DFT results

Y4FeGe8 in Pmm2 by DFT-r2SCAN -> elastic constant (C44) 45.4 GPa, elastic constant (C55) 61.0 GPa, elastic constant (C66) 60.6 GPa
ZrBi in Cmcm, no. 63 by DFT-r2SCAN -> elastic constant (C11) 121 GPa, elastic constant (C12) 53.0 GPa, elastic constant (C13) 72.8 GPa, elastic constant (C22) 171 GPa, elastic constant (C23) 40.8 GPa, elastic constant (C33) 182 GPa
Ca2LaRhO6 in P2_1/c, no. 14 by DFT-r2SCAN -> elastic constant (C46) 5.0 GPa
ZnSc2O4 spinel by DFT-r2SCAN -> elastic constant (C11) 248 GPa, elastic constant (C12) 123 GPa, elastic constant (C44) 95.0 GPa
Zr6ZnBi in Pm-3, no. 200 by DFT-r2SCAN -> elastic constant (C11) 189 GPa, elastic constant (C12) 55.8 GPa, elastic constant (C44) 40.7 GPa
TiRuP in Pnma, no. 62 by DFT-r2SCAN -> elastic constant (C11) 351 GPa, elastic constant (C12) 159 GPa, elastic constant (C13) 141 GPa, elastic constant (C22) 346 GPa, elastic constant (C23) 193 GPa, elastic constant (C33) 419 GPa
La2RhAl4Ge2 in I4/mmm, no. 139 by DFT-r2SCAN -> elastic constant (C11) 175 GPa, elastic constant (C12) 41.0 GPa, elastic constant (C13) 44.1 GPa, elastic constant (C33) 164 GPa, elastic constant (C44) 49.6 GPa, elastic constant (C66) 49.4 GPa
MgZn2Te3 in Cc, no. 9 by r²SCAN+rVV10 -> elastic constant (C44) 17.8 GPa, elastic constant (C55) 17.1 GPa, elastic constant (C66) 22.0 GPa, elastic constant (C15) 7.1 GPa, elastic constant (C25) -6.6 GPa, elastic constant (C35) -0.2 GPa
X2-Er2SiO5 in C2/c by DFT-r2SCAN -> elastic constant (C11) 233 GPa, elastic constant (C12) 62.7 GPa, elastic constant (C13) 81.5 GPa, elastic constant (C22) 188 GPa, elastic constant (C23) 13.2 GPa, elastic constant (C33) 198 GPa
Ag3Hg2In3Te8 in P-4 by r²SCAN+rVV10 -> elastic constant (C16) 0.0 GPa
C6H12O in Pc, no. 7 by r²SCAN+rVV10 -> elastic constant (C44) 7.5 GPa, elastic constant (C55) 6.5 GPa, elastic constant (C66) 8.1 GPa, elastic constant (C15) 3.6 GPa, elastic constant (C25) -1.2 GPa, elastic constant (C35) 1.4 GPa
IrSb3S6 in P21/m by r²SCAN+rVV10 -> elastic constant (C11) 64.6 GPa, elastic constant (C12) 18.3 GPa, elastic constant (C13) 22.2 GPa, elastic constant (C22) 134 GPa, elastic constant (C23) 30.1 GPa, elastic constant (C33) 38.1 GPa
Zr2VMnGe2 in P-4m2, no. 115 by DFT-r2SCAN -> elastic constant (C11) 181 GPa, elastic constant (C12) 121 GPa, elastic constant (C13) 65.6 GPa, elastic constant (C33) 263 GPa, elastic constant (C44) 80.0 GPa, elastic constant (C66) 132 GPa
Hf2MoAl in P4/mmm by DFT-r2SCAN -> elastic constant (C11) 225 GPa, elastic constant (C12) 103 GPa, elastic constant (C13) 95.9 GPa, elastic constant (C33) 193 GPa, elastic constant (C44) 68.7 GPa, elastic constant (C66) 79.3 GPa
ScMg3Pd4 in P4/mmm by DFT-r2SCAN -> elastic constant (C11) 178 GPa, elastic constant (C12) 58.9 GPa, elastic constant (C13) 86.5 GPa, elastic constant (C33) 145 GPa, elastic constant (C44) 53.5 GPa, elastic constant (C66) 11.4 GPa
Ti2PdAu2 in Cmcm, no. 63 by DFT-r2SCAN -> elastic constant (C11) 253 GPa, elastic constant (C12) 121 GPa, elastic constant (C13) 108 GPa, elastic constant (C22) 254 GPa, elastic constant (C23) 105 GPa, elastic constant (C33) 246 GPa